Compound & System & Method & Remark & Ionization potential [eV] \\
\hline
Bi₂GeS₂Te₂ & two-dimensional structure, +3.2% in-plane uniaxial strain perpendicular to the shortest lattice vector & DFT-PBE & doubtful & 5.61 \\
BiSbSeTe₂ & two-dimensional structure & SCAN & - & 5.34 \\